According to B1WC, tetragonal silicon(IV) sulfide (space group No. 122) has a theoretical largest eigenvalue gap in the neighborhood of the Fermi level of 4.203 eV and a theoretical HOMO-LUMO energy gap ΔE_HL of 4.203 eV.
At the r²SCAN level, Hf4C3N (space group P4/mmm) shows a mean density of states in a window of roughly ±0.2 eV centred on E_F of 0.165 states/eV per atom.